At the DFT (r2SCAN) level, InZnSiN₃ [Cc, #9] shows a shortest In–neighbor distance in the first coordination shell of 2.117 angstrom and a longest In bond length in the first coordination shell of 2.186 angstrom.